Simulation summary

compound; symmetry; case; theory; remark; surface energy [J/m²]
AuAg4In; C2/m; (100) surface, 13.0 Å film; r²SCAN+SOC; doubtful: it includes the strain energy of another functional's geometry; 0.9
V4Mo3; R-3m; (0001) surface, 6.2 Å film; rMS-RPBEl; doubtful: it includes the strain energy of another functional's geometry; 3.3
tetragonal BiZr8 (001); I4/mmm; 8.4 Å film; r²SCAN+SOC; doubtful: it includes the strain energy of another functional's geometry; 1.5
tetragonal Zn4Pd5Ta (110); P4/mmm; 8.0 Å film; HSEsol; doubtful: it includes the strain energy of another functional's geometry; 1.9
tetragonal AgMgBa (100); I4/mmm; 7.1 Å film; HSE06 hybrid DFT; doubtful: it includes the strain energy of another functional's geometry; 0.5
monoclinic Y4LaAs5 (110); C2/m; 7.8 Å film; rMS-RPBEl; doubtful: it includes the strain energy of another functional's geometry; 1.3
tetragonal RbCl2F (110); P4/mmm; 16.8 Å film; vdW-DF3-opt1; doubtful: it includes the strain energy of another functional's geometry; 0.2
monoclinic AlY4Cl5 (010); C2/m; 5.6 Å film; DFT (PBEsol); -; 0.7
monoclinic Pd2Ca3As4 (001); C2/m; 16.1 Å film; DFT (PBEsol); -; 0.8
NiTiGe half-Heusler (110); -; 9.9 Å film; r²SCAN+rVV10; -; 2.6
ZnV2O6; Amm2; (110) surface, 7.4 Å film; vdW-DF-cx; doubtful: it includes the strain energy of another functional's geometry; 0.4
R-niobium pentoxide (010); -; 5.7 Å film; r²SCAN+D3(BJ); doubtful: it includes the strain energy of another functional's geometry; 0.9
rhombohedral MoVTi2C4 (11-20); R3m; 6.0 Å film; DFT (PBEsol); -; 3.4
rhombohedral Al2Co2Ti (11-20); R3m; 5.5 Å film; EAM (force field); doubtful: the cells may differ in a second way, such as a distortion that only some of them made, so their differences needn't come from the stated change; 1.5
NiSi2; Fm-3m; (311) surface, 4.9 Å film; MACE-MPA-0 (machine-learned potential); -; 1.4
trigonal SnIn6Au2 (10-10); P-3m1; 8.0 Å film; HSE06 hybrid DFT; doubtful: it includes the strain energy of another functional's geometry; 0.6
monoclinic CuAuPd3 (001); C2/c; 8.9 Å film; BLYP; doubtful: it includes the strain energy of another functional's geometry; 0.8
MgCdZn2Te4; R3m; (11-20) surface, 6.6 Å film; HSE06 hybrid DFT; -; 0.3
Ca2ZnNAs; P21/m; (010) surface, 5.7 Å film; HSE06 hybrid DFT; -; 1.1
orthorhombic Al8RhIr2 (001); Immm; 17.1 Å film; DFT-LDA; doubtful: it includes the strain energy of another functional's geometry; 2.0
orthorhombic Ga5AuTi6 (001); Immm; 17.7 Å film; HSE06 hybrid DFT; doubtful: it includes the strain energy of another functional's geometry; 1.7
orthorhombic AlCu2TeSe2 (100); Cmc21; 11.8 Å film; HISS; doubtful: it includes the strain energy of another functional's geometry; 0.3
tetragonal GaBaSbF (100); P4/nmm; 9.6 Å film; r2SCAN meta-GGA; -; 0.4
D022 VAl3; I4/mmm; (100) surface, 5.6 Å film; PET-OMat-S (machine-learned potential); -; 1.8
orthorhombic PtCoLa2Ge4 (010); Amm2; 6.4 Å film; r2SCAN meta-GGA; -; 1.4
tetragonal ordered Mg0.75Zn0.25O (100); P4/nmm; 6.0 Å film; vdW-DF3-opt2; doubtful: it includes the strain energy of another functional's geometry; 2.2
SrIr2Si2; P4/nmm; (100) surface, 6.2 Å film; SCAN+rVV10; doubtful: it includes the strain energy of another functional's geometry; 1.7
Y5HfN6; C2/m; (010) surface, 5.1 Å film; optB88-vdW; doubtful: it includes the strain energy of another functional's geometry; 2.5
Zr2CoGa; P21/m; (010) surface, 11.3 Å film; r2SCAN meta-GGA; -; 1.9
monoclinic WTi2CaO8 (100); C2/m; 10.5 Å film; HSEsol+SOC; doubtful: it includes the strain energy of another functional's geometry; 0.6
tetragonal GaMnGe (100); I4/mmm; 7.8 Å film; DFT (PBEsol); -; 1.4
cubic CoCaNaH6 (110); F-43m; 4.9 Å film; SevenNet-0 (machine-learned potential); -; 0.4